Calculated properties

At the LAK level, Li₂CdGeSe₂S₂ in P1 shows a calculated energy gap of 2.92 eV.
According to HSEsol, LuNiGa in P-6m2 has a calculated energy gap of 0.00 eV.
According to optB88-vdW, BaCF in C2/m ((001)-plane biaxial strain: +2.4%, cell clamped out of plane) has a calculated energy gap of 3.39 eV.
At the BLYP level, LaAuO₂ in R-3m ((0001)-plane biaxial strain: +1.5%) shows a calculated energy gap of 2.78 eV.